Sc2 Se1 [P4/nmm], using the Sc2S cell parameters by HSE06 → minimum optical phonon frequency ω_min at the Γ point (imaginary modes negative) 99.46 cm^-1
Cs1 I3 K2 [P-3m1] by r2SCAN → density ρ 3.341 g cm⁻³, mean nearest-neighbour (NN) spacing 3.619 angstrom, lattice parameter a 5.155 angstrom, unit-cell parameter c 12.78 angstrom, Cs-site bond length averaged over the 6 nearest neighbours 3.841 angstrom
Cu1 Ru1 Ti1 [I4mm] by PBEsol → volume per atom 13.5 Å³/atom
TiV2TaC4 [R3m] by r2SCAN → density of states N(E) averaged over approximately EF ± 0.2 eV 0.420 states/eV per atom
F6 Ra2 Zn1 [P-3m1] by r²SCAN+D3(BJ)-ATM (remark: without LO-TO splitting) → highest-frequency Γ mode without LO–TO splitting 438 cm^-1
MgV2O6 (magnesium metavanadate) [C2/m] by HSE06 → theoretical electronic band gap 4.06 eV
Tl2BiOF5 [I4mm], on the lattice of Cs2BiOF5 by r2SCAN → minimum optical phonon frequency ω_min at the Γ point (imaginary modes negative) -50.61 cm^-1
Hf1 Se1 Te1 [P3m1] by r²SCAN+rVV10 (remark: without LO-TO splitting) → highest-frequency Γ mode without LO–TO splitting 204 cm^-1
Ba4 Li1 Zn1 [P4/mmm] by r2SCAN → volume per atom 47.1 Å³/atom
ordered Sn0.5Si0.5Se2 [I-4] by TASK → CBM effective mass 0.87 m0
Ba1 Cu2 Se1 Te3 Ti1 [P1] by PET-OMat-S (machine-learned potential) → ΔEf -0.74 eV per atom
ordered AgI0.25Cl0.25Br0.5 [I-4] by r2SCAN → bulk modulus B0 32 GPa
Cu2 La1 Pt2 [P4/mmm] by MACE-MPA-0 (machine-learned potential) (remark: without LO-TO splitting) → highest-frequency Γ mode without LO–TO splitting 221 cm^-1
Ga1 Li1 Pt1 Zr1 [F-43m] by r2SCAN → lattice parameter a 6.310 angstrom, density ρ 9.598 g cm⁻³, mean nearest-neighbour (NN) spacing 2.732 angstrom, average bond length from Pt to its 8 closest atoms 2.732 angstrom
Al1 In1 O6 W1 [P312], under biaxial strain of -1% in the (10-10) plane by r2SCAN → minimum optical phonon frequency ω_min at the Γ point (imaginary modes negative) 110.3 cm^-1, ⟨ε∞⟩ 5.223, n_avg (long-wavelength limit, mean over directions) 2.285
half-Heusler lithium zinc arsenide by AM05 → volume per atom 17.4 Å³/atom
BaSr2Cd [I4/mmm], on the lattice of BaSr2Zn by optB86b-vdW → density of states N(E) averaged over approximately EF ± 0.2 eV 0.947 states/eV per atom
ZnGeN2 (zinc germanium nitride) [R-3m] by PBEsol → minimum optical phonon frequency ω_min at the Γ point (imaginary modes negative) 92.11 cm^-1
Li2 Na2 P2 Sr1 [R-3m] by WC (remark: without LO-TO splitting) → highest-frequency Γ mode without LO–TO splitting 402 cm^-1
BaAg2GaGe [I4mm] by PBEsol → bulk modulus B0 65 GPa
Ca2 Pt3 Rh1 [R-3m] by r²SCAN+SOC → volume per atom 18.3 Å³/atom
PdCuSn2 [Fm-3m] by r2SCAN → density of states N(E) averaged over approximately EF ± 0.2 eV 0.467 states/eV per atom, ⟨vF⟩ 9.556 10⁵ m/s
Cl2 F4 K1 Pd1 Rb2 [I4/m] by PBEsol (remark: doubtful: the cell and its end members may not have kept one structure) → enthalpy of mixing ΔH_mix from the I4/m end members Rb2KPdF6 and Rb2KPdCl6 25.91 meV/atom
ordered Cd0.25Hg0.75S [I-42m] by r2SCAN → minimum optical phonon frequency ω_min at the Γ point (imaginary modes negative) 22.76 cm^-1, lattice thermal conductivity at 300 K, averaged over x, y and z 0.682 W/mK, κL perpendicular to c at 300 K 0.695 W/mK, lattice thermal conductivity κL along c at 300 K 0.656 W/mK, isotropic average of the lattice thermal conductivity tensor at 300 K in the absence of isotopic disorder 0.685 W/mK